DFT results

When Sc4GaPSe2 in P2/m is calculated with r2SCAN meta-GGA, the average atomic basin volume of scandium from Bader analysis is 11.4 Å^3, the average atomic basin volume of gallium from Bader analysis is 29.1 Å^3, the average atomic basin volume of phosphorus from Bader analysis is 28.4 Å^3 and the average atomic basin volume of selenium from Bader analysis is 29.4 Å^3.